Simulation summary

compound; space group; system; theory; RPBE formation energy with respect to the mixture of competing phases [meV per atom]
BaCu₈Sc; R3m; compare: mixture; RPBE against the same mixture; 77
NbSiY; P4/nmm; compare: mixture; RPBE against the same mixture; -24
GaGe₃Hf₅; P6₃/mcm; compare: mixture; RPBE against the same mixture; 41
orthorhombic dinickel silicide; -; compare: mixture; RPBE against the same mixture; -40
AsCa₂Pd₈; P4/mmm; compare: mixture; RPBE against the same mixture; 40
Er5Pt3; P63/mcm; compare: mixture; RPBE against the same mixture; 26
AsNV₃; Cmcm; compare: mixture; RPBE against the same mixture; 29
B₄Co₄La; P4₂/n; compare: mixture; RPBE against the same mixture; -65
N₅YZr₃; Cm; compare: mixture; RPBE against the same mixture; 30
YPd2Sb; Fm-3m; compare: mixture; RPBE against the same mixture; 81